Compound & System & Method & Remark & log10 k (k in s⁻¹) at 400 °C & log10 k (k in s⁻¹) at 600 °C & log10 k (k in s⁻¹) at 800 °C & log10 k (k in s⁻¹) at 1000 °C \\
\hline
otherwise H-covered Si(001)-2×1 at ε∥ = −1.5% & reaction Cl* + H* → HCl(g) (recombinative desorption) at the two atoms of one dimer (Si-Cl and Si-H), cell cross-section 2.29 nm² parallel to the surface & transition-state theory on HSE06-D3(BJ)//r2SCAN+rVV10 & r2SCAN+rVV10 missed its lab check on barriers; the products lie above the transition state; the saddle may be that of another motion & -5.7 & -1.0 & 2.0 & 4.0 \\